Calculated properties

C3OTi4 (Cmmm), boron at the carbon position (BC) (site 2 of 2), 1 in 12
functional: DFT-PBEsol
density of states within about 0.4 eV of the Fermi level: 0.314 states/eV per atom

MoNb6Ru (Pm-3)
functional: r2SCAN+SOC
density of states within about 0.4 eV of the Fermi level: 0.945 states/eV per atom

Al3CuGe2Mg3 (P31m), neutral interstitial magnesium (Mg_{i}), 27-atom cell
functional: DFT-HSE06
density of states within about 0.4 eV of the Fermi level: 0.211 states/eV per atom

Cd2HgMg2S4Se (Imm2)
functional: r2SCAN-L
density of states within about 0.4 eV of the Fermi level: 0.140 states/eV per atom

Ca6RuO8 (I4/mmm)
functional: DFT-r2SCAN
remark: doubtful: the average over energy may be far from the value at the Fermi level itself, and can even change the other way
density of states within about 0.4 eV of the Fermi level: 0.207 states/eV per atom
spin polarisation near the Fermi level: -99.95 %

Be12Mo (I4/mmm)
functional: OFR2
density of states within about 0.4 eV of the Fermi level: 0.163 states/eV per atom

Hf2NbS10Zr2 (P3m1)
functional: rMS-RPBEl
density of states within about 0.4 eV of the Fermi level: 0.206 states/eV per atom

SrMg2Ag2Sn2 (R-3m)
functional: DFT-PBEsol
density of states within about 0.4 eV of the Fermi level: 0.258 states/eV per atom

CHfTeZr (P-3m1)
functional: HSE12
density of states within about 0.4 eV of the Fermi level: 0.200 states/eV per atom

Ir4NbV3 (I4/mmm)
functional: DFT-PBEsol
density of states within about 0.4 eV of the Fermi level: 1.030 states/eV per atom

Sc2Co3Pt (R-3m), Zn substituting for Co, 8.33% Zn
functional: DFT-HSE06
density of states within about 0.4 eV of the Fermi level: 0.397 states/eV per atom
spin polarisation near the Fermi level: -15.53 %
net spin moment of the cell: 12.92 μB
largest spin moment on one atom: 1.946 μB

rock-salt InAs (Fm-3m), Mo substituting for In, 1 in 16
functional: r2SCAN+rVV10
remark: doubtful
density of states within about 0.4 eV of the Fermi level: 0.416 states/eV per atom